{"compound": "Cd₂SSe", "space_group": "P1̄", "system": "neutral cadmium vacancy defect (next to 2 S and 4 Se), 36-atom simulation cell, with respect to the elemental phases", "method": "DFT-r2SCAN", "ΔE_f [eV]": 2.66}
{"compound": "InAuPdLa", "space_group": "R3m", "system": "cadmium on the gold site, 1 out of 8", "method": "MACE-MPA-0 (machine-learned potential)", "ΔE_sub [eV]": 0.63}